Computed values

PBE0-D3(BJ)//ωB97X-D3(BJ) gives the reaction TiCl3(NH3)(g) + e⁻ → TiCl3⁻(g) + NH3(g) (remark: not checked against measurements) a 0 K thermochemical threshold energy of -0.77 eV.